Task: estimate the r²SCAN result for the (10$\bar{1}$4) surface plane of TaZrC$_2$ in R$\bar{3}$m, no. 166.
Answer: work function 3.44 eV

Q: What does r²SCAN give for ZrNbAg in P4/nmm?
A: The density is 8.41 g/cm³, the energy above competing phases is 8 meV/atom, the cohesive energy is 5.07 eV/atom and the states at Fermi level is 0.83 per eV per atom.

Task: estimate the r²SCAN, with independent particles result for MgZr3N4 in I4/mmm.
Answer: film's extinction coefficient k at 365 nm 0.59 and film's refractive index n at 365 nm 2.16

Task: estimate the r²SCAN, harmonic result for cristobalite-like boron orthophosphate (element: B).
Answer: lowest optical phonon at Γ (negative if imaginary) by r2SCAN 239 cm⁻¹, highest phonon at Γ without the LO shift by r2SCAN 1128 cm⁻¹, lowest phonon among the waves that double the cell (negative if imaginary) by r2SCAN 99 cm⁻¹, most imaginary phonon (negative, or 0 if there is none) by r2SCAN 0 cm⁻¹, top of the phonon spectrum by r2SCAN 1273 cm⁻¹ and mean phonon frequency by r2SCAN 650 cm⁻¹